Ti(cyclo[CCHCHCHCHCH])* → Ti* + cyclo[CCHCHCHCHCH]* on N/Ti-terminated TiN(100) | r2SCAN+rVV10//rev-vdW-DF2 (remark: the same calculation in rev-vdW-DF2 missed its lab check; no saddle was found on the path; the top lies below the separated reactants or products) | energy of the proposed path's top above the adsorbed reactant 1.70 eV
loss of one H atom from adsorbed AlH(CH3)Cl to the Al/Ir-terminated IrAl(110) surface, leaving Al(CH3)Cl* and H* | RPBE//rev-vdW-DF2 (remark: a bond is so stretched that an adsorbate may be little more than its pieces; no saddle was found on the path) | energy of the proposed path's top above the adsorbed reactant 0.21 eV
surface reaction [Co(CH3C(O)CHC(CH2)O)(acac)]_ad → [Co(acac)]_ad + [CH3C(O)CHC(CH2)O]_ad on the (0001) facet of Co, acac: acetylacetonate | optB88-vdW//rev-vdW-DF2 (remark: the same calculation in rev-vdW-DF2 missed its lab check; no saddle, and the path may rise further) | energy of the proposed path's top above the adsorbed reactant 0.84 eV
bond scission of adsorbed CH3N(CH3)CH2CH that gives N(CH3)2* and CH2CH* on the Si-terminated (111) surface of CoSi2 | RPBE//rev-vdW-DF2 (remark: no saddle was found on the path) | energy of the proposed path's top above the adsorbed reactant 0.80 eV
the reaction Mo(CH2CHCH2)Cp(CO)2* → MoCp(CO)2* + CH2CHCH2* on Mo(110) precovered with 1.7 (Cp) per nm², 1.75 nm² cell | optB88-vdW//rev-vdW-DF2 (remark: the same calculation in rev-vdW-DF2 missed its lab check on clean surfaces' barriers; an adsorbed state may be short-lived; no saddle, as the path falls straight to the products) | energy of the proposed path's top above the adsorbed reactant 0.01 eV
the reaction Mo(C6H6)2* → Mo(cyclo[CCHCHCHCHCH])(C6H6)* + H* on Si-terminated tetragonal MoSi2(112) | RPBE//rev-vdW-DF2 (remark: the barrier may be too low, as DFT didn't follow the whole path; no saddle, as the path falls straight to the products; the reactant is unbound in this method, so this means little) | energy of the proposed path's top above the adsorbed reactant 0.42 eV
the reaction Ti(CH3CH(CH3)O)* → Ti* + CH3CH(CH3)O* on Si-terminated C54-TiSi2(111) | optB88-vdW//rev-vdW-DF2 (remark: the same calculation in rev-vdW-DF2 missed its lab check; no saddle was found on the path) | energy of the proposed path's top above the adsorbed reactant 1.20 eV
reaction NbCp(CO)* → Nb(Cp)* + CO* on Si-terminated NbSi2(10-12) | r2SCAN+rVV10//rev-vdW-DF2 (remark: the same calculation in rev-vdW-DF2 missed its lab check; the surface itself rearranges; no saddle, as the path falls straight to the products) | energy of the proposed path's top above the adsorbed reactant 0.31 eV
MoO2(NH2)Cl* → MoO2(HCl)(NH)* on the Mo/N-terminated β-Mo2N(001) surface | r2SCAN+rVV10//rev-vdW-DF2 (remark: the same calculation in rev-vdW-DF2 missed its lab check; the program warned about an electronic state; probably too high; no saddle, and the path may rise further; the top lies below the separated reactants or products) | energy of the proposed path's top above the adsorbed reactant 2.82 eV
reaction Al(CH3CH(CH2)CH3)2* → Al(CH3CH(CH2)CH3)* + CH3CH(CH2)CH3* on Al-terminated γ-TiAl(110) | optB88-vdW//rev-vdW-DF2 (remark: the same calculation in rev-vdW-DF2 missed its lab check; no saddle, as the path falls straight to the products; the top lies below the separated reactants or products) | energy of the proposed path's top above the adsorbed reactant -0.02 eV
the reaction SiH2I* → SiH2* + I* on Ru/Si-terminated CsCl-type RuSi(110) | r2SCAN+rVV10//rev-vdW-DF2 (remark: the same calculation in rev-vdW-DF2 missed its lab check; no saddle was found on the path) | energy of the proposed path's top above the adsorbed reactant 0.01 eV
AlH2(CH3)* → AlH2* + CH3* on Al/Co-terminated CoAl(110) | rev-vdW-DF2 (remark: this method missed its lab check; no saddle, as the path falls straight to the products) | energy of the proposed path's top above the adsorbed reactant 1.09 eV | energy of the proposed path's top relative to the gas-phase reactant -2.60 eV